DFT results

orthorhombic Zn2Ga (Pnma, no. 62) | DFT-r2SCAN | reflectance (λ = 450 nm): 78 % | reflectance (λ = 550 nm): 75 % | reflectance (λ = 633 nm): 70 % | reflectance (λ = 650 nm): 69 %
cubic Ba2BiMnO6 (Fm-3m, no. 225) | r2SCAN+U | reflectance (λ = 450 nm): 17 % | reflectance (λ = 550 nm): 28 % | reflectance (λ = 633 nm): 29 % | reflectance (λ = 650 nm): 27 %
tetragonal SrLa2Au3 (P4/mmm, no. 123) | DFT-r2SCAN | reflectance (λ = 450 nm): 34 % | reflectance (λ = 550 nm): 64 % | reflectance (λ = 633 nm): 60 % | reflectance (λ = 650 nm): 59 %
La4In (I4/m) | DFT-r2SCAN | reflectance (λ = 450 nm): 68 % | reflectance (λ = 550 nm): 70 % | reflectance (λ = 633 nm): 68 % | reflectance (λ = 650 nm): 68 %
trigonal TiVSnC (P-3m1, no. 164) | DFT-r2SCAN | reflectance (λ = 450 nm): 46 % | reflectance (λ = 550 nm): 44 % | reflectance (λ = 633 nm): 47 % | reflectance (λ = 650 nm): 49 %
tetragonal ScGa2Ge (P4/mmm, no. 123) | DFT-r2SCAN | reflectance (λ = 450 nm): 70 % | reflectance (λ = 550 nm): 69 % | reflectance (λ = 633 nm): 67 % | reflectance (λ = 650 nm): 68 %
Ba2Pd4InSb3 (P-4m2) | DFT-r2SCAN | reflectance (λ = 450 nm): 27 % | reflectance (λ = 550 nm): 51 % | reflectance (λ = 633 nm): 58 % | reflectance (λ = 650 nm): 59 %
Sc5Sb4Te (Immm) | r2SCAN+rVV10 | reflectance (λ = 450 nm): 42 % | reflectance (λ = 550 nm): 43 % | reflectance (λ = 633 nm): 41 % | reflectance (λ = 650 nm): 40 %
Y3Mg2RhIr2Zn (Amm2) | DFT-r2SCAN | reflectance (λ = 450 nm): 58 % | reflectance (λ = 550 nm): 55 % | reflectance (λ = 633 nm): 56 % | reflectance (λ = 650 nm): 57 %
SrTiRhP2 (I-4m2) | DFT-r2SCAN | reflectance (λ = 450 nm): 39 % | reflectance (λ = 550 nm): 42 % | reflectance (λ = 633 nm): 35 % | reflectance (λ = 650 nm): 33 %
cubic LiRhPtGa (F-43m, no. 216) | DFT-r2SCAN | reflectance (λ = 450 nm): 55 % | reflectance (λ = 550 nm): 57 % | reflectance (λ = 633 nm): 58 % | reflectance (λ = 650 nm): 58 %
Zr5Fe3 (P4/mmm) | DFT-r2SCAN | reflectance (λ = 450 nm): 53 % | reflectance (λ = 550 nm): 54 % | reflectance (λ = 633 nm): 58 % | reflectance (λ = 650 nm): 59 %
orthorhombic Ba2RhIn (Amm2, no. 38) | DFT-r2SCAN | reflectance (λ = 450 nm): 53 % | reflectance (λ = 550 nm): 49 % | reflectance (λ = 633 nm): 53 % | reflectance (λ = 650 nm): 53 %
orthorhombic LaYPd4 (Cmcm, no. 63) | DFT-r2SCAN | reflectance (λ = 450 nm): 46 % | reflectance (λ = 550 nm): 46 % | reflectance (λ = 633 nm): 45 % | reflectance (λ = 650 nm): 45 %
LaMg11Cu (C2/m) | DFT-r2SCAN | reflectance (λ = 450 nm): 72 % | reflectance (λ = 550 nm): 75 % | reflectance (λ = 633 nm): 78 % | reflectance (λ = 650 nm): 78 %
tetragonal Hf5ZrZn4 (P4/mmm, no. 123) | DFT-r2SCAN | reflectance (λ = 450 nm): 55 % | reflectance (λ = 550 nm): 55 % | reflectance (λ = 633 nm): 55 % | reflectance (λ = 650 nm): 55 %
tetragonal NbGaSb (P4/nmm, no. 129) | DFT-r2SCAN | reflectance (λ = 450 nm): 48 % | reflectance (λ = 550 nm): 41 % | reflectance (λ = 633 nm): 39 % | reflectance (λ = 650 nm): 40 %
tetragonal Ca2Pt4GaAl3 (P-4m2, no. 115) | DFT-r2SCAN | reflectance (λ = 450 nm): 55 % | reflectance (λ = 550 nm): 63 % | reflectance (λ = 633 nm): 69 % | reflectance (λ = 650 nm): 70 %
cubic HfFe4Ga (F-43m, no. 216) | DFT-r2SCAN | reflectance (λ = 450 nm): 50 % | reflectance (λ = 550 nm): 55 % | reflectance (λ = 633 nm): 55 % | reflectance (λ = 650 nm): 55 %
tetragonal MgAgSn2 (P4/mmm, no. 123) | DFT-r2SCAN | reflectance (λ = 450 nm): 74 % | reflectance (λ = 550 nm): 75 % | reflectance (λ = 633 nm): 67 % | reflectance (λ = 650 nm): 65 %
hexagonal SrLaPd4In2 (P-6m2, no. 187) | DFT-r2SCAN | reflectance (λ = 450 nm): 41 % | reflectance (λ = 550 nm): 43 % | reflectance (λ = 633 nm): 59 % | reflectance (λ = 650 nm): 62 %
Ni3PdAl4 (P4/mmm) | DFT-r2SCAN | reflectance (λ = 450 nm): 45 % | reflectance (λ = 550 nm): 31 % | reflectance (λ = 633 nm): 34 % | reflectance (λ = 650 nm): 39 %
rhombohedral Na2Pd3Si (R-3m, no. 166) | DFT-r2SCAN | reflectance (λ = 450 nm): 45 % | reflectance (λ = 550 nm): 51 % | reflectance (λ = 633 nm): 48 % | reflectance (λ = 650 nm): 48 %
tetragonal LaYCo4P4 (P4/mmm, no. 123) | DFT-r2SCAN | reflectance (λ = 450 nm): 40 % | reflectance (λ = 550 nm): 43 % | reflectance (λ = 633 nm): 46 % | reflectance (λ = 650 nm): 46 %